Calculated properties

| Formula | Case | Method | Remark | log10(k/s⁻¹) from the adsorbed state at 250 °C |
|---|---|---|---|---|
| OH-terminated amorphous SiO2 (4.1 OH nm⁻²) | reaction O-H* + Ru(dmbd)(CO)3 → O-Ru(CO)3(dmbd·H)* (Ru(dmbd)(CO)3 = tricarbonyl(2,3-dimethylbutadiene)ruthenium) at a full inhibitor layer of butylphosphonic acid (bound by BuPO3H2 + OH* → PC4H10O3* + H2O; 3.4 per nm²), less one molecule per cell,, 1.45 nm² cell, gas at 10 Pa | transition-state theory on optB88-vdW//r²SCAN+rVV10 | not checked against measurements; an unconfirmed saddle; one patch of a glass that a learned potential made; the slab has a lower form; with estimated vibrations | -4.1 |
| amorphous Si3N4 substrate (NH2 density 4.3/nm², NH density 4.3/nm²) after HF-eliminating chemisorption of the MoOF4 precursor on N-H* to give N-MoOF3* | reaction MoOF3* + H2 → MoHF3(OH)*, 1.16 nm² cell, gas at 10 Pa | transition-state theory on rev-vdW-DF2//r²SCAN+rVV10 | not checked against measurements; its edge-sharing tetrahedra may be unusually reactive; one patch of a glass that a learned potential made; the slab has a lower form; with estimated vibrations | -9.6 |